We ran r2SCAN meta-GGA on AgV₂S₄ (space group I4₁/amd) and found that its calculated E_gap is 0.0 eV.

When Mg₅CdS₆ (space group P31m) is calculated with r2SCANh, the calculated E_gap is 4.2 eV.

We ran GW (G0W0@r2SCAN) on Ac2O2S (space group I4/mmm) and found that its calculated E_gap is 4.5 eV.

When KLi₂Sb (space group R-3m) is calculated with r2SCANh, the calculated E_gap is 1.4 eV.

We ran HSE06 hybrid DFT on NaSbF₆ (space group P312) and found that its calculated E_gap is 7.8 eV.

When Rb₃I₂ (space group R-3m) is calculated with optB86b-vdW, the calculated E_gap is 0.0 eV.

When Hf2Ag7 (space group I4/mmm) is calculated with r2SCAN meta-GGA, the calculated E_gap is 0.0 eV.

When CuAu₃I₄ (space group C2/m) is calculated with HSE06 hybrid DFT, the calculated E_gap is 2.4 eV.